{"compound": "Nb2Ba2O7", "space_group": "C2/m", "method": "DFT-r2SCAN", "a-axis length [Å]": 7.996, "b lattice parameter [Å]": 10.50, "c [Å]": 5.456}
{"compound": "TlK2PO4", "space_group": "I-42m", "method": "MS0", "formation energy [eV/atom]": -2.03}
{"compound": "(101) AlGa4Co5 surface", "space_group": "P4/mmm", "system": "11.1 Å film", "method": "DFT-HSE06", "calculated Eg [eV]": 0.00}
{"compound": "InZnZr2", "system": "(100) film, about 11 Å thick ({110} on the underlying tetragonal axes), with Ga for the outermost In", "method": "DFT-HSE06", "calculated Eg [eV]": 0.00}